Computed values

DFT-r2SCAN run on ScRhCoSi2 (C2), +1% uniaxial strain along [100] finished: maximum distance from Si to its first-shell neighbors = 2.376 Å, average lateral strain = -0.225 %
LAK run on C8H8Fe2N8O4S2 (P-1) (remark: doubtful: a label or description may not fit the structure that was computed) finished: theoretical direct gap Eg,dir = 1.453 eV
DFT-r2SCAN run on Cr2 Pd1 Te4 (C2/m, No. 12) (remark: not the ground state) finished: heat of formation = -0.4 eV/atom
DFT-PBEsol run on Au1 Cu2 Pd6 Sn3 (Pmmm, No. 47), (010) biaxial strain, ε = -2.25% finished: D(E) averaged from about 0.4 eV below to about 0.4 eV above EF = 0.444 states/eV per atom, elastic strain energy = 8.327 meV/atom, average of the two in-plane principal stresses (tension taken as positive) = -4.220 GPa